Q: What does r2SCAN+rVV10 give for the band of the antisymmetric Si-O stretch of O bonded to two Si (one mode per cell) at the reacting site before the step O-SiMe3* + [AlMe2(OiPr)]2 → O-Al2Me3(OiPr)2* + SiMe4 (earlier: SiMe3(NMe2) binds at O-H and loses NMe2 as HNMe2) on α-cristobalite SiO2(101) with a single-silanol density of 4.9 nm⁻² (1.6 nm² cell) (remark: such values missed their lab check in r2SCAN+rVV10)?
A: The vibrational frequency in the harmonic approximation is 1085 cm^-1 and the harmonic wavenumber with deuterium substituted for hydrogen is 1085 cm^-1.